triclinic Ga₂₇As₂₆N in P1
functional: r²SCAN
electron effective mass in a direction tilted 9 degrees from the c axis: 0.064 m_0
electron effective mass perpendicular to that direction: 0.062 m_0

tetragonal HoPS₄ in I4₁/acd
functional: r²SCAN
me* in the ab plane: 1.8 m_0
conduction-band effective mass along c: 1.4 m_0